Simulation summary

Ir2La4Sn (No. 63); DFT (r2SCAN); colour parameter L* 75; color coordinate a* -3; b* coordinate in CIELAB colour space 1; C* 3
AlCoCuSe4 (No. 91); DFT (r2SCAN); 3d-projected local density of states at the Fermi level per eV per copper atom 0.59; 3d-projected local density of states at the Fermi level per eV per cobalt atom 0.76; 3p-projected local density of states at the Fermi level per eV per aluminum atom 0.072; 4p-projected local density of states at the Fermi level per eV per selenium atom 0.58
Rb3TlNp2Te6 (C2/m); r2SCAN+rVV10; modulus of the Np atomic spin moment with SO coupling 3.11 Bohr magnetons; modulus of the Te atomic spin moment with SO coupling 0.09 Bohr magnetons; net spin moment μS from a spin-orbit calculation 5.81 μB per formula unit
yttrium metaphosphate (No. 9); DFT (r2SCAN); elastic stiffness C11 100 GPa; elastic stiffness C12 20.1 GPa; elastic stiffness C13 13.3 GPa; elastic stiffness C22 66.9 GPa; elastic stiffness C23 23.9 GPa; elastic stiffness C33 52.0 GPa
CuMg6Pd2 (No. 164); DFT (r2SCAN); maximum ρλ over the transport axes 11.4 ×10⁻¹⁶ Ω m²
HoNi10Si2 (No. 129); DFT (r2SCAN); total magnetic moment μ_tot excluding 4f electrons 0.00 μB per formula unit
ordered Hf0.2Zr0.8 (No. 74); DFT (r2SCAN) (remark: metallic, and in good metals electrons carry most of the heat); B/G ratio 2.15; longitudinal sound velocity 4.50 km s⁻¹; vt 2.41 km s⁻¹; Debye sound velocity vD 2.69 km s⁻¹; Debye temperature TD 282 K; minimum lattice thermal conductivity 0.64 W/m·K
rubidium stannate (No. 63); DFT (r2SCAN); m*h,∥c 2.8 m₀; hole effective mass along [010] 3.1 m₀
CaDyF6Na (No. 143); hybrid DFT (HSE06) (remark: 4f levels left out); calculated smallest direct band-gap energy Eg,dir 9.92 eV
GaGe4Ni2Sc4 (No. 12); DFT (r2SCAN); average net Bader charge per Sc atom 1.52 e; average net Bader charge per Ni atom -0.49 e; average net Bader charge per Ga atom -0.55 e; average net Bader charge per Ge atom -1.14 e
C12H32Er2O22 (No. 2); r2SCAN+rVV10; in-plane electron effective mass 4.0 m₀; electron DOS effective mass 4.2 m₀; effective density of states in the conduction band at 300 K 2.2e+20 per cm³; CB1–CB2 separation 0.00 eV; hole effective mass 6.7 m₀; in-plane effective mass of holes 5.4 m₀
NpO4Zn (No. 65); r2SCAN+U; 2p-projected electron count per O site in the occupied bands 4.6; occupied O 2p band centre relative to the VBM -2.55 eV
GeLaMn2N (No. 63); DFT (r2SCAN); magnitude of the Mn quadrupole coupling constant 36.2 MHz; highest NQR transition frequency for Mn 10.0 MHz; electric field gradient Vzz at Ge 2.45 ×10²¹ V/m²; η of the EFG at Ge 0.20; magnitude of the Ge quadrupole coupling constant 11.6 MHz; highest NQR transition frequency for Ge 1.93 MHz
CaZnAl (Imm2); DFT (r2SCAN); elastic stiffness C11 122 GPa; elastic stiffness C12 20.0 GPa; elastic stiffness C13 33.0 GPa; elastic stiffness C22 93.9 GPa; elastic stiffness C23 27.9 GPa; elastic stiffness C33 100 GPa
lead sesquioxide (No. 148); hybrid DFT (HSE06); calculated E_gap 2.6 eV
Ga4Ta5 (No. 193); DFT (r2SCAN); average net Bader charge per Ta atom 0.71 e; average net Bader charge per Ga atom -0.89 e